Computed values

zircon-type HfO4Si by PBE0@PBE => calculated smallest direct gap 8.617 eV
Ta2PtAl3 (R-3m), neutral Pt-on-Ta antisite, 24-atom cell, from the pure elements by PBEsol => formation energy 0.57 eV
Cs3O2S2V (Imm2), (1 0 0)-oriented surface, 6.5 Å thin film by PBEsol => calculated smallest direct gap 2.605 eV
BiSbTe3, neutral missing Te atom (next to 3 Bi and 3 Sb) in a sheet, 20-atom host supercell by PBE0@PBE (remark: doubtful) => electron affinity 4.03 eV
ordered Hf0.5Zr0.5Se2 (Pc) by PET-OMAD-S (machine-learned potential) => energy of mixing from ZrSe2 and HfSe2 in the Pca21 structure 0.342 meV/atom
ordered GaSe0.5S0.5, neutral missing Ga atom (next to 1 Ga, 2 S and 1 Se) in a sheet, 32-atom host supercell by r2SCAN (remark: doubtful) => work function 5.84 eV
FeNi3 (R-3m), (11-20)-oriented surface, 7.4 Å thin film by PBEsol => net magnetic moment 1.15 μB per atom
BCu12O26Sc13 (R-3) by TM => calculated widest gap near the Fermi level 2.236 eV, calculated gap between filled and empty levels 0.000 eV